{"formula": "Ba₂Mg₁₂Zn₇", "sg": "P6̄", "xc": "r²SCAN", "minimum magnesium–zinc bond distance d_min [angstrom]": 2.69, "minimum barium–zinc bond distance d_min [angstrom]": 3.50}
{"formula": "Sc₂Mg₅Zn", "sg": "Amm2", "xc": "r²SCAN", "perceptual lightness L*": 82, "CIE a*": 0.00, "yellowness (b*)": 9, "CIE 1976 a,b chroma": 9}